| Formula | Symmetry | Case | Theory | Remark | Result |
|---|---|---|---|---|---|
| corundum (aluminum(III) oxide) | - | O_{i}-O_{i} complex, most stable configuration of each charge state | r2SCAN meta-GGA | not checked against measurements | relaxation volume (charge 0) 25.2 Å³; slope of the formation energy with tensile biaxial strain in the (001) plane (charge 0) -321 meV/%; slope of the formation energy with tensile strain under uniaxial stress along [100] (charge 0, minimum over orientations) -125 meV/%; slope of the formation energy with tensile strain under uniaxial stress along [100] (charge 0, maximum over orientations) -108 meV/% |
| 4H-carborundum | P63mc, hexagonal | Si_{i} center, most stable configuration of each charge state | r2SCAN meta-GGA | not checked against measurements | relaxation volume (charge -2, Fermi level at the valence band top) 21.4 Å³; relaxation volume (charge -2, Fermi level at the conduction band bottom) 20.6 Å³; slope of the formation energy with tensile biaxial strain in the (001) plane (charge -2, Fermi level at the valence band top) -523 meV/%; slope of the formation energy with tensile strain under uniaxial stress along [100] (charge -2, Fermi level at the valence band top, minimum over orientations) -308 meV/%; slope of the formation energy with tensile strain under uniaxial stress along [100] (charge -2, Fermi level at the valence band top, maximum over orientations) -66 meV/% |
| indium gallium zinc oxide | P2/m, monoclinic | Mn_{Ga} center, cation-ordered phase, lowest-total-energy configuration at each defect charge | r2SCAN meta-GGA | not checked against measurements | relaxation volume (charge -1, Fermi level at the valence band top) 4.3 Å³; relaxation volume (charge -1, Fermi level at the conduction band bottom) 1.1 Å³ |
| diplatinum silicide | I4/mmm, tetragonal | C_{i} center | r2SCAN meta-GGA | a host atom left its site as it relaxed; another form has nearly the same energy | relaxation volume (216-site supercell) 11.2 Å³; distance from the defect atom to the nearest Si atom 1.78 Å; Bader charge of the C defect atom -1.15 e |
| zincblende boron nitride | - | H_{i} center, most stable configuration of each charge state | r2SCAN meta-GGA | not checked against measurements | relaxation volume (charge 0) 5.2 Å³; slope of the formation energy with tensile biaxial strain in the (001) plane (charge 0) -200 meV/%; slope of the formation energy with tensile strain under uniaxial stress along [110] (charge 0, minimum over orientations) -184 meV/%; slope of the formation energy with tensile strain under uniaxial stress along [110] (charge 0, maximum over orientations) -17 meV/% |
| rutile SnO2 | P42/mnm | F on O's site, in its lowest form at each charge | HSE06 hybrid DFT | not checked against measurements | relaxation volume (charge +1, Fermi level at the valence band top) 0.8 Å³; relaxation volume (charge +1, Fermi level at the conduction band bottom) 9.6 Å³; slope of the formation energy with tensile biaxial strain in the (001) plane (charge +1, Fermi level at the valence band top) 1 meV/%; slope of the formation energy with tensile strain under uniaxial stress along [100] (charge +1, Fermi level at the valence band top) 0 meV/% |
| θ-tantalum(III) nitride | P-6m2, hexagonal | Pd_{Ta} center | r2SCAN meta-GGA | not checked against measurements | relaxation volume 1.2 Å³; slope of the formation energy with tensile biaxial strain in the (001) plane -124 meV/%; slope of the formation energy with tensile strain under uniaxial stress along [100] -44 meV/% |
| ruthenium monoaluminide | Pm-3m, cubic | W_{Al} center | r2SCAN meta-GGA | - | relaxation volume (216-site supercell) 3.4 Å³; distance from the defect atom to the nearest Ru atom 2.59 Å; Bader charge of the W defect atom 0.91 e |
| c-boron monoarsenide | - | P_{i} center, in the lowest-lying minimum on its diffusion path | DFT (PBEsol) | not checked against measurements | relaxation volume (charge -1, Fermi level at the valence band top) 21.1 Å³; relaxation volume (charge -1, Fermi level at the conduction band bottom) 22.2 Å³ |
| c-elemental silicon | - | C_{Si}-N_{i} complex, most stable configuration of each charge state | HSE06 hybrid DFT | - | relaxation volume (charge -1, Fermi level at the valence band top) -15.5 Å³; relaxation volume (charge -1, Fermi level at the conduction band bottom) -12.7 Å³; slope of the formation energy with tensile biaxial strain in the (001) plane (charge -1, Fermi level at the valence band top, minimum over orientations) 105 meV/%; slope of the formation energy with tensile biaxial strain in the (001) plane (charge -1, Fermi level at the valence band top, maximum over orientations) 127 meV/%; slope of the formation energy with tensile strain under uniaxial stress along [110] (charge -1, Fermi level at the valence band top, minimum over orientations) -14 meV/%; slope of the formation energy with tensile strain under uniaxial stress along [110] (charge -1, Fermi level at the valence band top, maximum over orientations) 121 meV/% |
| HfSiO4 | I41/amd | Cu on Hf's site, in its lowest form at each charge | r2SCAN meta-GGA | not checked against measurements | relaxation volume (charge -1, Fermi level at the valence band top) -1.6 Å³; relaxation volume (charge -1, Fermi level at the conduction band bottom) -5.6 Å³ |
| monoclinic ZrO2 | P21/c | Tc on Zr's site, in its lowest form at each charge | DD-r2SCAN | not checked against measurements | relaxation volume (charge 0) -1.2 Å³ |